DFT results

| Formula | System | Functional | Remark | Result |
|---|---|---|---|---|
| Cl-terminated Si(001)-2×1 (except at the reaction site) | reaction SiH2Br2(g) → SiH2Br* + Br* (dissociative adsorption) at the two atoms of one dimer (bare Si and bare Si), cell area 2.36 nm² | HSE06-D3(BJ)//r2SCAN+rVV10 | not checked against measurements | reactant adsorption energy (negative if bound) -1.00 eV; reaction energy relative to the separated reactants -2.63 eV |
| (101) surface of α-cristobalite SiO<sub>2</sub> with a single-silanol density of 4.9 nm⁻² | etch step (*O)3SiF + SF4(g) → (*O)2SiF2 + *OSF3 (SF4 breaking the Si-O back bond), cell area 1.63 nm² | HSE06-D3(BJ)//r2SCAN+rVV10 with a ωB97M-V cluster correction | not checked against measurements | reactant adsorption energy (negative if bound) -0.52 eV; reaction energy from separated reactants to product 0.59 eV |